First-principles data

formula, system, functional, remark, result
F interstitial in amorphous Ga-Zn-O (Ga:Zn = 5:1), "q = -1, fluoride, d(F–Ga) = 1.96 Å, 2.06 Å", r²SCAN, a learned potential made the glass, highest harmonic frequency from a partial Hessian of the defect atoms only 387 cm⁻¹; Bader charge on that F atom -0.80 e
"OH-terminated SiO2(101) (α-cristobalite, single silanols, 4.9 OH nm⁻²)", "etch step (*O)3Si(OCH3) + HF(g) + H2O(g) → (*O)2SiF(OCH3) + *OH + H2O(g) (HF breaking the Si-O back bond, with H2O as the proton's relay), cell area 1.63 nm²", r2SCAN+rVV10, this method missed its lab check on barriers; the product is barely a minimum, ΔE‡_rev (adsorbed products → TS) 0.02 eV
"NH2/H-terminated AlN(10-10), with one NH2 per surface Al and one H per surface N", "reaction N-H* + SiH3(NiPr2) → N-SiH3* + HNiPr2 (first ligand exchange), 0.93 nm² supercell", HSE06-D3(BJ)//r2SCAN+rVV10, not checked against measurements, "ΔE_ads before reaction (negative if bound) -0.59 eV; net reaction energy including product desorption, from separated reactants to separated products -0.31 eV; energy of reaction from isolated reactants to isolated products, at the best site identified -0.45 eV; ΔE_rxn from the separated reactants to the adsorbed products, prior to desorption -0.67 eV; desorption energy E_des (gaseous product) 0.36 eV"
"acetic acid adsorbed on Si(100)-(2×1), with one F on each dimer atom", "molecular adsorption, coverage 0.85 nm⁻²", r2SCAN+rVV10, "at best metastable, as a reacted form is lower in r2SCAN+rVV10", "E_def(surface) 0.10 eV; E_def(adsorbate) 0.06 eV; adsorbate-slab interaction energy, excluding deformation energies -0.94 eV; nonlocal correlation contribution to the adsorption energy (dispersion) -0.22 eV"
"I–Ta pair (neutral atoms, isolated)", "lowest electronic state found, head-on collision, vs. center-of-mass energy", scalar-relativistic LDA, not checked against measurements, r_min at 300 eV 0.998 Å; r_min at 1000 eV 0.745 Å; r_min at 3000 eV 0.550 Å
the aqueous cleavage of the Si-N bond of Si(NH2)3-NHSi(OH)3 (a cluster model of silicon nitride) by acid hydrolysis with H3O⁺, "3 further explicit waters, etchant at 1 mol/L, associative path", ωB97M-V/SMD//B3LYP-D4, "this method missed its lab check; probably overstates the barrier, as another protonated group would leave first; ωB97M-V's Si-N barriers are far below those from measured etch rates", "Gibbs free energy barrier at 25 °C (largest rise from the reactants or any preceding minimum) 70.2 kJ mol⁻¹; log₁₀(k_TST/s⁻¹) per bond (25 °C, [etchant] = 1 M) 0.5"
the aqueous cleavage of the Si-N bond of Si(OSiH3)3-NHSiH3 (a cluster model of silicon oxynitride) by OH⁻, "3 further explicit waters, etchant at 1 mol/L, associative path", LC-ωPBE-D3(BJ)/SMD//B3LYP-D4, "this method missed its lab check; in ωB97M-V/SMD it lies below a neighboring minimum, so is no barrier from that side", "G_rel of the 3rd TS (Si–N bond scission with H transfer, T = 25 °C, zero at isolated reactants) 25.1 kJ mol⁻¹"
(W_Ga + F) near the a-SiO2/a-InGaZnO4 interface (model 2), "depth in a-InGaZnO4 = 2.5 Å, relative to interface 1", TASK, one site in one model; the glass itself may hold the carrier; includes a wider rearrangement of the stack; the same calculation in HSE06 missed its lab check, thermodynamic transition level ε(+2/+1) relative to the valence band maximum of amorphous InGaZnO4 1.98 eV